Formula; Space group; Case; Functional; Remark; Result
aqueous cleavage of the Sn-O bond of Sn(OH)3-OIn(OH)2(H2O) (a cluster model of an oxide of In, Ga, Zn or Sn, such as IGZO or ITO) by oxalic acid; -; explicit solvation by 3 further H2O, 1 mol dm⁻³ etchant, mechanism in which the metal first coordinates the new ligand; ωB97M-V/SMD//B3LYP-D4; "this method missed its lab check; includes the metal's uptake of water; the metal may hold too few waters; forms with a further bridge, which can be much lower, were left out"; "electronic energy of the reactant complex relative to the separated reactants -94.5 kJ/mol; electronic energy of the intermediate relative to the separated reactants (with the bond whole and a new group other than water on the metal) -138.3 kJ/mol; electronic energy of the second transition state relative to the separated reactants (Sn-O breaks) -75.9 kJ/mol; electronic energy of the product complex relative to the separated reactants -91.0 kJ/mol"
HfO2; Pca21; Si on O's site, on the 4a site with 3 Hf + 1 O neighbours at a mean 2.21 Å; r2SCAN with HSE06 band edges; "an unsure finite-size correction; the host's gap may be too narrow"; "transition level above valence band (+6/+2) 3.36 eV; transition level below conduction band (+6/+2) 2.72 eV"
substitutional N at the S site in a freestanding 2H-WS₂ monolayer under a tensile biaxial strain of 2%; -; -; r2SCAN+rVV10; not checked against measurements; formation energy when neutral (from N2 gas and α-S) 1.80 eV
α-alumina; R3̄c; Sb_Al, charge +1, spin 1/2, about C3 symmetry, nucleus: Al with 6 O at 1.83 to 2.00 Å, 3.47 Å from the atom with the most spin, mean of 3 alike; DD-PBE0 on HSE06 geometries; this charge is never the stable one; "quadrupole coupling eQVzz/h of ²⁷Al -3.41 MHz; net spin on the atom (in its Voronoi cell) 0.000 electrons"
CoSn-type RhPb; -; crystal structure from r2SCAN; r2SCAN+SOC + Boltzmann transport with a constant relaxation time; "the same calculation in r2SCAN missed its lab check on Hall coefficients for a constant mean free path; so anisotropic that a polycrystal's value can lie far from the mean"; "ordinary weak-field Hall coefficient at 295 K (negative if electron-like) (field along a) 2.93 ×10⁻¹⁰ m³/C; ordinary weak-field Hall coefficient at 295 K (negative if electron-like) (field along c) -14.4 ×10⁻¹⁰ m³/C; ordinary weak-field Hall coefficient at 295 K (negative if electron-like) (averaged over directions) -2.86 ×10⁻¹⁰ m³/C"
clean Mo(110); -; "reaction Mo(NtBu)2(NMe2)2 → Mo(NtBu)2(NMe2)* + NMe2* (Mo(NtBu)2(NMe2)2 = bis(tert-butylimido)bis(dimethylamido)molybdenum) at a full inhibitor layer of ethanol (bound by EtOH → C2H5O* + ½ H2; 5.9 per nm²), supercell area of 1.54 nm²"; r2SCAN+rVV10; "an unconfirmed saddle; its electronic state is in doubt; the inhibitors move aside, over an unknown barrier"; "reacting Mo-N distance at the transition state (shorter of two) 2.15 Å; reacting Mo-N distance at the transition state (longer of two) 2.89 Å"
gas-phase reaction AsH2(NHtBu) → AsH + tBuNH2; -; -; ωB97M(2)//PBE0-D3(BJ); not checked against measurements; reaction enthalpy at 298 K 124.4 kJ/mol
NO adsorbed on α-cristobalite SiO2(101) with 2.4 OSiMe3 and 2.4 OH per nm²; -; coverage 0.61 per nm², reacted: CH3NO (with CH3 from the surface, on Si); HSE06-D3//r2SCAN+rVV10; "not checked against measurements; one of several forms of this termination; other products may be lower"; reactive adsorption energy from the gas (negative if exothermic) -1.09 eV
GaN (gallium nitride); F4̄3m; intrinsic SF on (111); r2SCAN with an RPA correction; -; fault energy -64.4 mJ/m²
clean Ru(0001); -; "reaction SiH2(NEt2)2 → SiH2(NEt2)2* (between the inhibitors; SiH2(NEt2)2 = bis(diethylamino)silane) at a full inhibitor layer of (dimethylamino)trimethylsilane (bound by SiMe3(NMe2) → SiC5H14N* + ½ H2; 1.9 per nm²), supercell area of 1.57 nm²"; r2SCAN+rVV10; "not checked against measurements; other bonds change too; the inhibitors move aside, over an unknown barrier"; reaction energy (from the separated reactants to the adsorbed products) -1.87 eV
LaF3(0001); -; ligand transfer F* + Al(CH3)3 → CH3* + AlF(CH3)2, which hands CH3 to a top La atom (originally bonded to 9 F), 1.33 nm² cell; HSE06-D3(BJ)//r2SCAN+rVV10; "r2SCAN+rVV10 missed its lab check on barriers; a higher saddle may lie on the way; a lower path may exist; the ligand ends on another atom"; overall barrier (largest rise from any state to a later one, desorption included) 2.44 eV
hydroxylated anatase TiO₂(001) with 4.7 terminal OH/nm² after adsorption of 1.6 HF/nm²; -; removal of one surface atom as H2O(g), cell area 1.28 nm²; HSE06//r2SCAN+rVV10; "not checked against measurements; a rebuilt layer, which a real surface needn't reach; an upper bound"; removal energy (at the easiest site found, with any ligands taken from the surface) 0.85 eV
InGaZnO₄ (IGZO); P2/m; Hg_Ga, no cation disorder, net spin moment per supercell 0 μB in charge state +1 and 1 μB in charge state 0; DD-r2SCAN; "a lower electronic state was found; such values missed their lab check"; emission width at 0 K (electron capture at charge +1) 0.51 eV
gas-phase reaction Ir(acac)(cod) → Ir(acac) + cod; -; acac: acetylacetonato, cod: 1,5-cyclooctadiene; PBE0-D3(BJ); not checked against measurements; "bond dissociation enthalpy at 298 K 491.6 kJ/mol; reaction entropy at 298 K and 1 bar 214 J/(mol K)"
third transition state in the aqueous cleavage of the Si-C bond of SiF3-CH2SiH3 (a cluster model of SiC or SiCO) by HF2⁻; -; "3 further explicit waters, etchant at 1 mol/L, associative path; at this point: Si-C breaks and 3 H transfers"; B3LYP-D4/C-PCM; -; "Si-C distance (bond to the leaving group) 2.178 Å; magnitude of the imaginary frequency 1275 cm-1"
Ta(NH₂)(HI)* → Ta(NH₂)* + HI* on the N-terminated ε-TaN(101̄1) surface; -; -; RPBE//rev-vdW-DF2; this method puts whole depositions too far uphill; reaction energy (each species adsorbed separately) -0.08 eV